Computed values

Compound	Symmetry	Theory	Remark	Result
monoclinic ordered Ta$_{0.75}$Nb$_{0.25}$As	C2, monoclinic	LDA	-	volume 17 Å³/atom
tetragonal ordered Rb$_2$Sr$_2$As$_{0.5}$P$_{0.5}$Bi	I4mm, tetragonal	r²SCAN+SOC	doubtful	hole mass (harmonic mean over directions) 0.642 m_e
Sr2CuO2I	R-3m	PBEsol	-	volume 23 Å³/atom
orthorhombic Cu$_2$SnSSe$_2$	Cmc2$_1$, orthorhombic	r²SCAN	-	energy of formation -0.4 eV/atom